regular Si-N bond near the nitridated SiO₂/4H-SiC interface on either polar face of 4H-SiC, 1.2 Å into the 4H-SiC from interface 2, the C face, (000-1), of 4H-SiC against nitrided SiO2, total charge 0, reaction: among the atoms of Si-N + H2O, a step that breaks O-H and forms N-H and Si-O / DFT-r2SCAN (remark: one path at one site in one model; not checked against measurements) / energy of the initial state relative to the neutral site alone and H2O in the gas 0.92 eV / energy of the final state relative to the neutral site alone and H2O in the gas 1.06 eV
uncovered, distorted (100) face of TaN in its cubic phase, F atom (bonded to C; F-C 1.35 Å; one of 2 alike) of intact adsorbed hexafluorobutadiene, adsorption density 0.65 nm⁻² / r2SCAN ΔSCF on r2SCAN+rVV10 geometries (remark: its lab check passed, but had no case like this; the thin slab distorts; the surface is metastable, as it has a lower form; the slab is probably too thin, so it may be 0.4 eV off; at best metastable, as a reacted form is lower) / core-level F 1s binding energy (from the Fermi level, calibrated to one measured line) 687.30 eV
HfO2 (Pca21), C on O's site next to Sc on Hf's site, charge 0, spin 1/2, on the O site with 3 Hf at a mean 2.10 Å, about C1 symmetry, nucleus: Sc with 6 O at 2.05 to 2.31 Å and 1 C at 2.21 Å, part of the defect, 2.21 Å from the atom with the most spin / DD-PBE0 on HSE06 geometries (remark: not checked against measurements; this charge is never the stable one; the electron may be partly the host's own) / quadrupole coupling eQVzz/h of ⁴⁵Sc 24.4 MHz
thermal ALD cycle Mo(CO)₆ / purge / CH₃OH / purge for Mo on Mo(321), doses: 10 Pa for 2 s then 100 Pa for 10 s, with 5 s purges / a mean-field microkinetic model on RPBE//rev-vdW-DF2 (worse than guessing on published processes) (remark: this model missed its lab check; every site acts as a step edge in the model; the model has no sink for the precursor's carbon, so any that stays limits growth; saturation is unsure, as dense layers rebuild the surface; unlimited, CVD-like growth from an endless supply of gas, with solid C favoured; the precursor alone deposits more if its residues can form a compound) / net Mo growth per cycle (200 °C) 0.83 atoms/nm²
lateral W transport along the coincidence interface of the (111) face of Ir with the Si-terminated (111) face of 3C-SiC, commensurate 4:3 interface supercell, rotated 30°, SiC strained 1.9%/1.9% / DFT-r2SCAN (remark: this method missed its lab check; an idealized interface) / migration barrier of the pair of substitutional W and a vacancy on Ir sites (along [-101]) 3.14 eV / migration barrier of the pair of substitutional W and a vacancy on Ir sites (along [1-21]) 3.14 eV
amorphous ternary oxide containing indium and zinc in a mole ratio of 1 to 5, Zn atom (bonded to 4 O; 3.01 Å from the defect) at interstitial H (charge +1; as a hydroxyl; nearest metals Zn at 2.3 Å, Zn at 2.4 Å, Zn at 2.6 Å, Zn at 2.7 Å and Zn at 2.8 Å) / DFT-r2SCAN (remark: not checked against measurements; a learned potential made the glass; includes a lasting rearrangement of the glass; without the cell's charged background, about 0.2 eV higher per unit of positive charge; with the core hole its sign may differ) / initial-state Zn 1s binding-energy shift (relative to its element's mean in the defect-free film) 0.62 eV / initial-state Zn 1s binding-energy shift (relative to the same atom without the defect) 0.13 eV
the gas-phase oxidative addition Ir(hfac)(CO)2 + Si2H6 → Ir(SiH3)2(hfac)(CO)2, hfac: hexafluoroacetylacetonate / ωB97X-D3(BJ) / Hirshfeld charge on the Ir in the product 0.10 e
4H-silicon carbide (P6₃mc), Ta-for-Si substitution, 4H polytype, charge -1, spin 1, on the quasi-cubic site of Si, about C3v symmetry, nucleus: C with 3 Si at 1.83 to 1.84 Å and 1 Ta at 2.07 Å, 2.07 Å from the atom with the most spin, mean of 3 alike / PBEsol on HSE06 geometries (remark: rough, as it's sensitive to the k-mesh) / isotropic ¹³C hyperfine coupling a -2.10 MHz / axial ¹³C hyperfine coupling b (A∥ = a + 2b) 1.25 MHz